Simulation summary

Within r2SCAN meta-GGA, Nd5Ge3C (P63/mcm, hexagonal) is found to have a Nd–C nearest-neighbor distance of 2.59 angstrom and a Nd–Ge nearest-neighbor distance of 3.15 angstrom.
In5Ga2Sn2 (C2/m) was studied in r2SCAN meta-GGA, where its N(E_F) equals 0.34 per eV per atom.
Within r2SCAN meta-GGA, TiZn2 (Fd-3m) is found to have a Zn–Zn nearest-neighbor distance of 2.50 angstrom and a Ti–Zn nearest-neighbor distance of 2.93 angstrom.
Within r2SCAN meta-GGA, Pd6Au2Bi (C2/m) is found to have a mean imaginary dielectric constant ε₂ due to interband transitions at wavelengths of 800 to 2500 nm of 61.
Within r2SCAN meta-GGA, ZrTiAu2Ge4 (P4mm) is found to have a mean Bader atomic volume of zirconium of 14.5 Å^3, a mean Bader atomic volume of titanium of 11.1 Å^3, a mean Bader atomic volume of gold of 18.9 Å^3 and a mean Bader atomic volume of germanium of 19.0 Å^3.
Within r2SCAN meta-GGA, WCrNiIr (Pmmm) is found to have a ⟨q_Bader⟩(W) of 0.67 e, a ⟨q_Bader⟩(Cr) of 0.76 e, a ⟨q_Bader⟩(Ni) of -0.26 e and a ⟨q_Bader⟩(Ir) of -1.17 e.
Fr3IBr2 (P-3m1, trigonal) was studied in r²SCAN+rVV10 shifted to the HSE06 gap, where its RI (long-wavelength limit) equals 1.68, its electronic contribution to the dielectric constant equals 2.83, its index of refraction n for 589 nm light equals 1.71, its birefringence in the long-wavelength limit equals 0.003, its optical birefringence at 589 nm equals 0.003 and its Abbe number V_d equals 31.
Within r2SCAN meta-GGA, CaMg2Cu9 (P63/mmc, hexagonal) is found to have a formation enthalpy of -0.12 eV atom⁻¹.
Within r2SCAN meta-GGA, Ce3Pm4SmN8 (R-3m, rhombohedral) is found to have a Ce–N nearest-neighbor distance of 2.51 angstrom, a Sm–N nearest-neighbor distance of 2.53 angstrom and a Pm–N nearest-neighbor distance of 2.55 angstrom.
Within r²SCAN+rVV10, Tl3Cr2ZrSe6 (C2/m) is found to have a site-resolved magnetic moment (Cr) of 3.12 Bohr magnetons and a site-resolved magnetic moment (Zr) of 0.06 Bohr magnetons.
Within r2SCAN meta-GGA, SrLa2Zn2Ga2 (R-3m, rhombohedral) is found to have a 5d orbital population per La atom (occupied states) of 2.5, a normalized first moment of the occupied La 5d projected density of states about E_F of -2.15 eV, a 4f orbital population per La atom (occupied states) of 0.2, a normalized first moment of the occupied La 4f projected density of states about E_F of -1.17 eV, a 3d orbital population per Zn atom (occupied states) of 9.9 and a normalized first moment of the occupied Zn 3d projected density of states about E_F of -7.61 eV.
Y6RuI10 (P-1, triclinic) was studied in r²SCAN+rVV10, where its modulus of rigidity equals 14.1 GPa, its Young's modulus of elasticity equals 34.6 GPa, its Poisson's ratio ν equals 0.22, its theoretical density equals 5.05 g/cm^3, its inverse volume compressibility equals 20.6 GPa and its universal elastic anisotropy index equals 0.38.
Within HSE06 hybrid DFT, Rb3AgCd2F9 (P-3m1, trigonal) is found to have a theoretical band gap of 1.15 eV.
The 121Sb Mössbauer spectrum of Pd8GaSb2 (C2/m) was studied in r2SCAN meta-GGA, where its δ_IS (Sb, rel. to InSb) equals 1.58 mm/s, its Sb quadrupole interaction eQV_zz equals -2.35 mm/s, its V_zz at the Sb nucleus equals 5.35 ×10²¹ V/m² and its asymmetry parameter of the electric field gradient at Sb equals 0.30.
Sc2CuAl3 (P63/mmc) was studied in r2SCAN meta-GGA, where its CIELAB lightness L* equals 79, its CIELAB a* (+ red, − green) equals -2, its CIE b* equals 4 and its CIELAB chroma C* equals 5.
Within r2SCAN meta-GGA, ZrPd2Zn3 (P6/mmm, hexagonal) is found to have a formation enthalpy of -0.53 eV atom⁻¹.